Relaxed structures from a DFT study of these cases:
- an O vacancy with added 2 H near the interface of orthorhombic HfO2(100) on amorphous SiO2
- an O vacancy near the interface of orthorhombic HfO2(100) on amorphous SiO2

They can include metastable forms and reference structures, such as a clean host or a free molecule. Learned potentials proposed many of the starting structures, and made any amorphous part.

A periodic cell (H2Hf50O173Si37, charge +2), relaxed in r2SCAN:
262
Lattice="11.2608 0 0 0.0512 11.2991 0 0 0 25.829" pbc="T T T"
O 11.151 10.228 0.034
O 6.708 1.052 0.109
O 2.837 6.015 0.138
O 4.902 7.657 0.209
O 9.264 1.866 0.274
O 0.313 6.741 0.308
O 7.214 8.834 0.282
O 4.846 4.123 0.427
O 2.441 10.922 0.397
Hf 2.41 1.832 0.928
Hf 9.063 4.079 0.922
Hf 1.067 4.933 0.922
Hf 3.524 9.282 1.07
Hf 4.594 5.875 1.242
Hf 11.236 8.56 1.157
Hf 6.797 10.684 1.246
Hf 5.881 2.761 1.326
Hf 10.421 0.595 1.429
Hf 8.183 7.359 1.384
O 4.222 1.569 1.792
O 10.854 3.659 1.84
O 8.75 10.68 1.755
O 6.53 6.161 1.861
O 1.829 8.404 1.894
O 7.67 3.294 2.399
O 2.017 3.375 2.429
O 5.316 10.045 2.408
O 0.94 1.072 2.478
O 9.886 7.878 2.534
O 8.846 5.561 2.566
O 4.14 7.871 2.635
O 6.474 0.995 2.713
O 3.236 5.551 2.652
O 10.992 10.168 2.68
O 0.718 6.077 2.946
O 7.477 8.59 3.007
O 9.764 1.591 3.13
O 5.296 3.922 3.053
O 3.007 10.65 3.06
Hf 4.592 0.494 3.593
Hf 0.264 2.813 3.597
Hf 7.016 5.065 3.607
Hf 2.403 7.279 3.584
Hf 9.23 9.633 3.691
Hf 5.618 8.545 3.938
Hf 7.922 1.778 4
Hf 3.417 4.028 3.984
Hf 10.254 6.253 3.985
Hf 1.246 10.817 3.985
O 3.462 1.924 4.488
O 10.285 4.183 4.521
O 5.787 6.47 4.468
O 1.235 8.72 4.508
O 8.057 11.021 4.535
O 7.275 3.523 5.043
O 9.526 8.047 5.032
O 5.029 10.297 5.028
O 0.489 1.272 5.085
O 2.73 5.78 5.102
O 1.653 3.518 5.197
O 8.415 5.779 5.19
O 3.91 8.035 5.233
O 6.135 1.263 5.294
O 10.66 10.313 5.285
O 4.645 4.217 5.721
O 0.143 6.47 5.732
O 6.902 8.766 5.689
O 9.108 1.968 5.797
O 2.407 11.014 5.769
Hf 9.062 4.039 6.243
Hf 4.555 6.304 6.218
Hf 0.071 8.564 6.248
Hf 2.279 1.776 6.266
Hf 6.822 10.819 6.252
Hf 8.079 7.375 6.543
Hf 10.32 0.583 6.637
Hf 5.832 2.837 6.609
Hf 1.357 5.087 6.614
Hf 3.61 9.613 6.592
O 6.384 6.187 7.098
O 1.907 8.436 7.117
O 4.105 1.7 7.196
O 10.879 3.926 7.188
O 8.637 10.73 7.187
O 9.851 7.897 7.613
O 5.37 10.175 7.645
O 0.831 1.108 7.737
O 7.603 3.403 7.696
O 3.153 5.604 7.668
O 1.993 3.343 7.849
O 8.732 5.631 7.806
O 4.265 7.914 7.83
O 6.505 1.106 7.93
O 11.011 10.144 7.883
O 7.488 8.485 8.332
O 5.265 3.904 8.405
O 0.764 6.196 8.362
O 3.024 10.719 8.418
O 9.725 1.69 8.485
Hf 2.514 7.37 8.828
Hf 4.713 0.581 8.906
Hf 0.16 2.835 8.9
Hf 6.901 5.205 8.866
Hf 9.2 9.624 8.853
Hf 10.152 6.299 9.12
Hf 3.442 4.025 9.222
Hf 7.841 1.953 9.28
Hf 5.662 8.636 9.254
Hf 1.204 10.81 9.273
O 5.606 6.534 9.669
O 1.265 8.721 9.659
O 10.222 4.268 9.815
O 3.516 1.917 9.957
O 8.318 11.229 9.972
O 2.711 5.757 10.211
O 9.587 8.025 10.17
O 5.125 10.386 10.241
O 1.6 3.48 10.395
O 7.235 3.723 10.371
O 8.346 5.95 10.399
O 0.465 1.252 10.458
O 6.142 1.417 10.545
O 3.823 8.136 10.546
O 10.686 10.229 10.463
O 7.002 8.918 10.899
O 4.58 4.257 11.048
O 11.279 6.395 11.076
O 8.958 2.22 11.188
O 2.285 10.875 11.168
Hf 0.154 8.412 11.32
Hf 4.403 6.357 11.419
Hf 9.736 0.43 11.479
Hf 2.29 1.655 11.494
Hf 8.958 4.298 11.491
Hf 6.656 10.905 11.631
Hf 1.298 4.968 11.695
Hf 8.197 7.588 11.818
Hf 5.942 3.037 12.053
O 6.34 6.428 12.096
O 10.823 3.868 12.391
O 1.717 8.354 12.41
Hf 3.327 9.494 12.35
O 8.406 10.917 12.548
O 9.855 8.62 12.735
O 2.737 5.957 12.763
O 2.211 3.299 12.899
O 3.533 0.993 12.957
O 8.785 5.895 13.042
O 6.148 1.241 13.057
O 5.189 10.34 13.084
O 7.48 3.89 13.182
O 4.524 7.718 13.153
O 10.785 11.015 13.353
Si 6.034 7.27 13.522
O 7.248 8.291 13.511
O 4.74 3.433 13.582
Si 4.859 0.519 13.779
H 0.176 0.063 13.932
Si 11.024 3.949 14.015
O 0.701 5.328 14.01
Si 10.152 9.566 14.028
Si 3.263 3.441 14.191
Si 7.726 5.242 14.156
Si 2.205 5.997 14.331
O 2.735 9.82 14.259
O 0.261 2.494 14.536
O 6.335 6.033 14.54
H 9.774 4.132 14.672
O 0.209 8.963 14.715
O 3.03 4.831 15.029
O 9.017 9.69 15.147
O 2.189 7.346 15.159
Si 1.77 8.926 15.182
O 2.962 2.34 15.346
O 4.871 0.708 15.393
O 8.415 5.195 15.617
O 0.471 0.309 15.922
Si 11.249 1.849 16.014
O 9.651 1.813 16.315
Si 4.172 1.884 16.323
O 5.124 3.197 16.528
O 9.489 7.443 16.472
Si 9.098 9.015 16.641
O 1.683 9.459 16.728
Si 9.335 5.866 16.784
O 10.743 5.041 16.885
O 0.723 2.783 17.103
Si 0.52 10.508 17.159
O 7.572 3.061 17.276
O 7.674 9.171 17.413
O 10.329 9.793 17.366
Si 8.837 2.177 17.681
Si 6.124 3.574 17.75
O 3.697 1.448 17.818
Si 11.146 3.87 17.977
O 6.206 5.14 18.183
O 8.744 5.63 18.248
O 8.351 0.854 18.45
O 0.72 0.123 18.471
O 9.861 3.07 18.572
Si 7.014 8.942 18.904
O 5.639 2.701 19.022
Si 7.387 5.841 19.085
O 0.76 4.403 19.189
O 5.402 9.042 19.171
Si 4.283 1.858 19.301
O 7.315 7.422 19.318
O 1.32 6.921 19.641
Si 8.462 0.137 19.898
O 0.604 9.388 19.929
O 7.716 10.035 19.867
Si 0.326 10.961 19.969
O 4.677 0.521 20.094
O 3.336 2.691 20.338
Si 1.202 5.452 20.309
O 10.042 11.185 20.254
O 7.518 5.123 20.513
Si 1.533 8.249 20.54
O 3.068 8.745 20.479
Si 4.674 8.782 20.616
O 2.651 5.11 20.901
O 7.915 1.123 21.035
O 1.073 0.458 21.099
O 5.117 4.381 21.172
O 5.191 7.421 21.331
Si 3.604 3.924 21.393
O 0.184 5.511 21.575
Si 4.708 0.182 21.684
Si 6.588 4.655 21.745
O 5.102 9.916 21.694
O 0.953 7.966 22.034
O 3.305 0.444 22.386
Si 7.252 1.716 22.357
O 7.223 3.317 22.355
Si 1.732 0.668 22.542
O 5.776 1.085 22.488
Si 0.399 6.611 22.757
O 6.454 5.785 22.898
Si 5.434 7.04 22.887
O 3.413 3.682 22.996
O 1.426 2.143 23.137
O 4.038 6.733 23.627
O 10.305 6.707 23.629
O 1.247 10.891 23.646
O 8.111 1.365 23.703
O 6.149 8.247 23.725
O 1.569 6.233 23.797
Si 2.552 2.858 24.098
Si 2.763 6.966 24.622
O 3.35 1.754 24.955
Si 7.909 1.884 25.2
Si 10.119 6.404 25.222
O 2.585 8.486 25.157
Si 5.847 8.69 25.224
Si 1.142 11.064 25.229
O 1.884 3.574 25.46
O 10.622 4.75 25.486
O 7.414 3.384 25.581
O 5.174 10.11 25.625
O 0.59 1.233 25.767
O 8.581 5.859 25.795
O 9.622 7.958 25.812

A periodic cell (H2Hf50O173Si37, charge +2), relaxed in r2SCAN:
262
Lattice="11.2608 0 0 0.0512 11.2991 0 0 0 25.829" pbc="T T T"
O 11.148 10.232 0.041
O 6.71 1.062 0.118
O 2.854 6.009 0.151
O 4.92 7.649 0.204
O 9.269 1.88 0.285
O 0.326 6.745 0.309
O 7.227 8.84 0.266
O 4.854 4.128 0.427
O 2.443 10.911 0.402
Hf 2.411 1.835 0.942
Hf 9.071 4.089 0.931
Hf 1.078 4.941 0.932
Hf 3.531 9.266 1.046
Hf 11.241 8.563 1.159
Hf 6.799 10.685 1.243
Hf 5.887 2.771 1.334
Hf 4.607 5.873 1.254
Hf 10.423 0.605 1.435
Hf 8.191 7.368 1.377
O 4.226 1.585 1.796
O 10.861 3.671 1.849
O 8.753 10.693 1.754
O 6.544 6.172 1.862
O 1.838 8.41 1.887
O 7.674 3.307 2.409
O 2.022 3.386 2.445
O 5.313 10.057 2.399
O 0.943 1.085 2.48
O 9.886 7.892 2.53
O 8.857 5.573 2.569
O 4.149 7.88 2.63
O 6.476 1.006 2.717
O 3.237 5.562 2.66
O 10.998 10.178 2.679
O 0.724 6.096 2.949
O 7.479 8.611 2.995
O 9.77 1.604 3.135
O 5.3 3.95 3.051
O 3.01 10.67 3.067
Hf 4.591 0.509 3.591
Hf 0.269 2.829 3.604
Hf 7.026 5.084 3.614
Hf 2.411 7.292 3.586
Hf 9.232 9.651 3.686
Hf 5.624 8.562 3.934
Hf 7.923 1.796 4.001
Hf 3.424 4.046 3.997
Hf 10.262 6.272 3.988
Hf 1.251 10.834 3.983
O 3.471 1.944 4.492
O 10.3 4.205 4.528
O 5.798 6.49 4.471
O 1.242 8.737 4.505
O 8.061 11.04 4.531
O 7.281 3.545 5.05
O 9.533 8.067 5.029
O 5.039 10.314 5.021
O 0.497 1.291 5.081
O 2.734 5.799 5.109
O 1.666 3.535 5.225
O 8.425 5.799 5.193
O 3.92 8.053 5.233
O 6.143 1.287 5.304
O 10.664 10.337 5.277
O 4.658 4.243 5.725
O 0.149 6.492 5.738
O 6.912 8.788 5.684
O 9.117 1.996 5.791
O 2.419 11.04 5.764
Hf 4.564 6.322 6.225
Hf 0.077 8.59 6.241
Hf 6.829 10.843 6.249
Hf 2.285 1.793 6.273
Hf 9.077 4.06 6.25
Hf 8.083 7.398 6.541
Hf 10.331 0.618 6.625
Hf 5.848 2.865 6.618
Hf 1.357 5.112 6.631
Hf 3.621 9.635 6.584
O 6.396 6.211 7.105
O 1.915 8.47 7.112
O 4.105 1.748 7.203
O 10.888 3.947 7.199
O 8.646 10.777 7.176
O 9.854 7.931 7.61
O 5.375 10.206 7.634
O 0.836 1.14 7.72
O 7.617 3.425 7.706
O 3.161 5.626 7.673
O 8.747 5.654 7.806
O 4.274 7.94 7.837
O 6.505 1.138 7.939
O 1.982 3.375 7.913
O 11.023 10.173 7.861
O 7.5 8.53 8.328
O 5.273 3.934 8.414
O 0.773 6.241 8.363
O 3.03 10.758 8.399
O 9.738 1.727 8.482
Hf 2.518 7.412 8.823
Hf 9.203 9.681 8.843
Hf 4.712 0.614 8.896
Hf 0.169 2.863 8.938
Hf 6.933 5.219 8.874
Hf 10.149 6.369 9.114
Hf 3.453 4.05 9.242
Hf 1.204 10.848 9.237
Hf 7.856 1.964 9.297
Hf 5.684 8.668 9.251
O 5.664 6.572 9.674
O 1.28 8.773 9.662
O 10.299 4.33 9.844
O 3.507 1.925 9.975
O 8.277 11.234 9.962
O 2.736 5.809 10.2
O 9.585 8.096 10.175
O 5.112 10.416 10.218
O 0.501 1.276 10.409
O 7.264 3.741 10.386
O 8.38 5.981 10.392
O 10.686 10.292 10.423
O 1.651 3.518 10.544
O 6.135 1.468 10.571
O 3.858 8.156 10.552
O 6.965 8.931 10.934
O 4.613 4.287 11.029
O 11.264 6.505 11.02
O 9.021 2.24 11.168
O 2.31 10.894 11.169
Hf 0.148 8.514 11.333
Hf 4.485 6.384 11.413
Hf 9.707 0.417 11.529
Hf 2.268 1.637 11.491
Hf 9.008 4.314 11.496
Hf 6.599 10.949 11.636
Hf 1.296 5.167 11.655
Hf 8.229 7.638 11.838
Hf 5.932 3.087 12.071
O 6.393 6.395 12.146
Hf 3.337 9.46 12.314
O 1.751 8.276 12.371
O 10.826 3.894 12.455
O 8.301 11 12.563
O 2.913 5.894 12.733
O 9.858 8.742 12.728
O 3.456 1.145 13.016
O 8.846 5.912 12.998
O 6.062 1.315 13.092
O 5.108 10.421 13.058
O 7.513 3.891 13.174
O 4.599 7.72 13.183
O 1.877 3.347 13.281
O 10.78 11.145 13.256
O 4.596 3.523 13.546
O 7.286 8.308 13.534
Si 6.105 7.249 13.569
O 0.778 5.561 13.742
Si 4.774 0.579 13.793
H 11.123 1.138 13.875
Si 0.304 3.808 13.905
Si 10.233 9.755 13.997
Si 7.856 5.219 14.136
Si 2.257 6.119 14.248
O 2.758 9.886 14.197
Si 3.222 3.532 14.345
O 11.222 2.055 14.369
O 6.511 6.044 14.613
O 0.254 9.031 14.648
O 2.942 4.941 15.106
O 2.28 7.449 15.094
Si 1.798 9.007 15.138
H 11.046 4.111 15.208
O 9.106 9.797 15.156
O 4.788 0.728 15.413
O 2.902 2.405 15.455
O 8.729 5.003 15.473
O 0.322 0.226 16.028
Si 11.049 1.726 16.019
O 9.472 1.78 16.323
O 9.419 7.42 16.322
Si 4.121 1.882 16.384
O 5.059 3.209 16.555
Si 9.11 9.001 16.59
Si 9.379 5.856 16.718
O 1.722 9.467 16.707
O 0.575 2.767 16.967
O 10.819 5.178 17.056
Si 0.511 10.418 17.218
O 7.497 3.13 17.314
O 7.686 9.155 17.383
O 10.355 9.639 17.43
Si 8.74 2.217 17.71
Si 6.041 3.617 17.78
O 3.663 1.433 17.873
Si 11.137 3.863 17.972
O 8.611 5.633 18.097
O 6.086 5.186 18.197
O 0.763 0.022 18.524
O 8.263 0.903 18.494
O 9.82 3.098 18.544
Si 7.018 8.938 18.874
O 5.588 2.728 19.049
Si 7.334 5.853 19.038
O 5.404 9.032 19.144
O 0.807 4.266 19.205
Si 4.262 1.852 19.348
O 7.32 7.426 19.325
O 1.267 6.852 19.626
O 7.706 10.028 19.849
Si 8.438 0.133 19.907
O 0.543 9.322 20.024
Si 0.313 10.904 20.012
O 4.702 0.522 20.12
O 10.028 11.19 20.218
Si 1.194 5.38 20.299
O 3.314 2.666 20.395
O 7.503 5.09 20.445
O 3.053 8.688 20.398
Si 1.525 8.176 20.531
Si 4.657 8.757 20.579
O 2.654 5.103 20.904
O 1.048 0.425 21.133
O 7.913 1.085 21.078
O 5.106 4.379 21.181
O 5.176 7.404 21.31
Si 3.599 3.92 21.42
O 0.189 5.433 21.581
Si 4.706 0.157 21.705
Si 6.595 4.648 21.71
O 5.055 9.882 21.679
O 1.031 7.866 22.047
O 7.209 3.303 22.329
O 3.3 0.435 22.395
Si 7.243 1.702 22.378
O 5.78 1.04 22.526
Si 1.728 0.657 22.559
Si 0.43 6.532 22.763
O 6.488 5.792 22.851
Si 5.442 7.029 22.864
O 3.411 3.687 23.022
O 1.428 2.137 23.148
O 4.056 6.7 23.619
O 10.332 6.679 23.625
O 8.116 1.381 23.72
O 6.149 8.238 23.709
O 1.249 10.88 23.662
O 1.587 6.155 23.821
Si 2.55 2.852 24.114
Si 2.78 6.932 24.615
O 3.347 1.744 24.966
O 2.603 8.46 25.138
Si 7.912 1.897 25.215
Si 10.133 6.402 25.222
Si 5.857 8.685 25.21
Si 1.143 11.064 25.241
O 1.888 3.567 25.48
O 10.632 4.751 25.498
O 7.417 3.396 25.594
O 5.181 10.103 25.611
O 0.594 1.234 25.774
O 8.592 5.864 25.795
O 9.636 7.959 25.802

A periodic cell (H2Hf50O173Si37, charge +2), relaxed in r2SCAN:
262
Lattice="11.2608 0 0 0.0512 11.2991 0 0 0 25.829" pbc="T T T"
O 11.139 10.24 0.048
O 6.698 1.072 0.133
O 2.842 6.015 0.132
O 4.914 7.662 0.205
O 9.26 1.888 0.289
O 0.323 6.756 0.293
O 7.224 8.852 0.272
O 4.845 4.136 0.428
O 2.435 10.921 0.397
Hf 2.402 1.846 0.939
Hf 9.063 4.097 0.932
Hf 1.071 4.952 0.931
Hf 3.525 9.275 1.036
Hf 4.596 5.884 1.247
Hf 11.233 8.568 1.158
Hf 5.88 2.783 1.339
Hf 6.792 10.693 1.251
Hf 10.417 0.616 1.441
Hf 8.184 7.376 1.377
O 4.217 1.598 1.796
O 8.746 10.71 1.762
O 10.854 3.684 1.853
O 6.534 6.183 1.86
O 1.833 8.423 1.88
O 7.667 3.32 2.413
O 2.016 3.399 2.444
O 5.299 10.073 2.399
O 0.936 1.1 2.484
O 9.875 7.906 2.529
O 8.848 5.586 2.571
O 4.142 7.896 2.629
O 6.467 1.019 2.73
O 3.225 5.578 2.651
O 10.992 10.191 2.687
O 0.715 6.117 2.942
O 7.47 8.632 2.993
O 9.765 1.619 3.141
O 5.293 3.966 3.053
O 2.999 10.689 3.077
Hf 4.579 0.525 3.595
Hf 0.264 2.845 3.608
Hf 7.019 5.1 3.616
Hf 2.405 7.312 3.584
Hf 9.226 9.668 3.69
Hf 5.616 8.582 3.935
Hf 7.918 1.813 4.01
Hf 3.419 4.065 3.997
Hf 10.256 6.289 3.988
Hf 1.241 10.854 3.992
O 3.471 1.966 4.499
O 10.298 4.224 4.532
O 5.794 6.512 4.469
O 1.237 8.756 4.503
O 8.062 11.058 4.542
O 9.53 8.086 5.029
O 5.038 10.337 5.027
O 0.494 1.313 5.092
O 7.278 3.565 5.053
O 2.735 5.821 5.105
O 1.664 3.555 5.227
O 8.422 5.819 5.193
O 3.916 8.077 5.234
O 6.15 1.306 5.324
O 10.662 10.357 5.294
O 4.654 4.264 5.726
O 0.15 6.514 5.732
O 6.909 8.81 5.685
O 9.118 2.018 5.799
O 2.415 11.064 5.774
Hf 4.564 6.346 6.225
Hf 0.078 8.608 6.245
Hf 2.285 1.817 6.282
Hf 9.076 4.081 6.254
Hf 6.832 10.862 6.259
Hf 8.082 7.42 6.543
Hf 10.332 0.644 6.643
Hf 5.841 2.889 6.628
Hf 1.359 5.136 6.63
Hf 3.623 9.662 6.588
O 6.395 6.232 7.101
O 1.917 8.501 7.111
O 4.107 1.763 7.208
O 10.889 3.977 7.205
O 8.643 10.811 7.198
O 9.853 7.957 7.61
O 5.375 10.237 7.648
O 0.841 1.167 7.741
O 7.614 3.448 7.709
O 3.162 5.657 7.674
O 8.741 5.678 7.803
O 4.28 7.968 7.834
O 1.985 3.406 7.918
O 11.018 10.202 7.886
O 6.507 1.165 7.968
O 0.777 6.274 8.348
O 7.502 8.565 8.324
O 5.265 3.964 8.417
O 3.034 10.782 8.417
O 9.743 1.761 8.494
Hf 2.525 7.44 8.821
Hf 4.714 0.643 8.914
Hf 6.928 5.241 8.875
Hf 9.205 9.701 8.856
Hf 0.174 2.902 8.954
Hf 10.158 6.383 9.106
Hf 7.861 2.003 9.309
Hf 3.443 4.094 9.261
Hf 5.684 8.709 9.254
Hf 1.208 10.878 9.255
O 5.684 6.616 9.67
O 1.284 8.802 9.655
O 10.27 4.345 9.835
O 3.514 1.967 9.977
O 8.326 11.283 10.004
O 2.745 5.859 10.213
O 9.589 8.114 10.169
O 5.131 10.458 10.248
O 0.489 1.313 10.444
O 7.267 3.766 10.392
O 8.38 5.998 10.39
O 3.87 8.207 10.536
O 10.697 10.308 10.469
O 6.155 1.489 10.601
O 1.65 3.568 10.562
O 6.996 8.983 10.921
O 4.626 4.322 11.026
O 11.279 6.521 10.975
O 9.031 2.273 11.191
O 2.307 10.939 11.173
Hf 0.169 8.511 11.323
Hf 4.488 6.43 11.406
Hf 9.721 0.463 11.536
Hf 2.274 1.7 11.492
Hf 9.014 4.343 11.507
Hf 1.314 5.24 11.738
Hf 6.629 10.976 11.67
Hf 8.215 7.629 11.804
Hf 5.923 3.119 12.085
O 6.393 6.421 12.147
O 1.787 8.289 12.342
Hf 3.347 9.511 12.307
O 10.841 3.974 12.472
O 8.361 11.032 12.6
O 9.866 8.61 12.742
O 3.02 5.882 12.764
O 3.467 1.177 13.004
O 8.833 5.928 13.005
O 6.081 1.343 13.116
O 5.114 10.457 13.078
O 7.497 3.916 13.178
O 4.62 7.795 13.155
O 1.873 3.38 13.268
O 10.854 10.868 13.286
O 7.293 8.347 13.503
O 4.585 3.542 13.565
Si 6.111 7.294 13.562
O 0.815 5.852 13.662
Si 4.778 0.621 13.8
H 0.127 0.08 13.873
Si 0.276 3.614 13.899
Si 7.845 5.24 14.143
Si 10.227 9.481 14.068
Si 2.288 6.195 14.244
O 2.669 9.956 14.167
O 11.121 2.072 14.31
Si 3.205 3.584 14.359
O 6.516 6.095 14.615
O 0.274 8.846 14.731
H 0.069 4.303 15.139
O 2.894 4.976 15.12
O 2.474 7.51 15.122
Si 1.843 9.002 15.167
O 9.091 9.658 15.179
O 4.764 0.751 15.419
O 2.884 2.436 15.452
O 8.707 4.977 15.48
O 0.259 0.18 15.931
Si 10.972 1.695 15.912
O 9.409 1.704 16.301
Si 4.089 1.901 16.389
O 9.413 7.358 16.406
O 5.038 3.217 16.582
Si 9.103 8.934 16.654
O 1.737 9.521 16.716
Si 9.369 5.783 16.751
O 0.516 2.69 16.908
O 10.805 5.1 17.058
Si 0.485 10.441 17.19
O 7.476 3.065 17.341
O 7.682 9.128 17.426
O 10.357 9.617 17.433
Si 8.72 2.139 17.708
Si 6.033 3.581 17.811
O 3.625 1.437 17.873
Si 11.124 3.77 17.953
O 8.612 5.543 18.134
O 6.088 5.145 18.24
O 0.676 0.094 18.476
O 8.263 0.825 18.508
O 9.811 3.009 18.538
Si 7.011 8.89 18.912
O 5.571 2.683 19.071
Si 7.343 5.803 19.076
O 0.788 4.186 19.194
O 5.395 8.962 19.155
O 7.351 7.381 19.34
Si 4.231 1.823 19.354
O 1.197 6.795 19.583
Si 8.436 0.076 19.931
O 0.647 9.336 19.893
O 7.667 9.989 19.898
Si 0.312 10.898 19.972
O 4.648 0.473 20.108
O 10.018 11.073 20.238
Si 1.159 5.326 20.272
O 3.3 2.642 20.41
O 3.057 8.534 20.398
O 7.503 5.058 20.493
Si 1.498 8.122 20.471
Si 4.648 8.679 20.587
O 2.633 5.086 20.864
O 1.034 0.411 21.111
O 7.946 1.058 21.094
O 5.087 4.374 21.187
O 5.229 7.357 21.324
Si 3.577 3.915 21.412
O 0.176 5.392 21.574
Si 4.671 0.109 21.692
Si 6.573 4.613 21.739
O 4.99 9.829 21.678
O 0.921 7.869 21.969
O 7.161 3.251 22.344
O 3.279 0.419 22.396
Si 7.229 1.652 22.383
Si 1.706 0.649 22.546
O 5.777 0.963 22.5
Si 0.394 6.527 22.73
O 6.476 5.742 22.899
Si 5.458 7.001 22.887
O 3.376 3.7 23.015
O 1.409 2.131 23.134
O 4.055 6.708 23.621
O 10.309 6.663 23.613
O 8.094 1.352 23.735
O 6.167 8.218 23.72
O 1.221 10.883 23.659
O 1.578 6.205 23.778
Si 2.524 2.854 24.105
Si 2.769 6.947 24.601
O 3.328 1.753 24.959
O 2.601 8.473 25.13
Si 7.901 1.898 25.221
Si 10.124 6.407 25.215
Si 5.859 8.691 25.211
Si 1.13 11.072 25.24
O 1.868 3.575 25.472
O 10.624 4.758 25.5
O 7.41 3.401 25.593
O 5.18 10.11 25.604
O 0.583 1.242 25.776
O 8.583 5.87 25.796
O 9.629 7.963 25.798
